{"formula": "Pd₃Ni₃GeSi₂", "sg": "P6̄", "case": "+0.8% isotropic strain within the (0001) plane", "xc": "PBEsol", "near-Fermi-level density of states (DOS, window half-width ≈ 0.2 eV) [states/eV per atom]": 0.243, "E(ε) − E(0) [meV per atom]": 0.780, "average in-plane stress (σ_xx + σ_yy)/2 (tensile > 0) [GPa]": 1.394}
{"formula": "NbSnS2Se2", "case": "sheet", "xc": "vdW-DF-cx", "near-Fermi-level density of states (DOS, window half-width ≈ 0.2 eV) [states/eV per atom]": 0.470}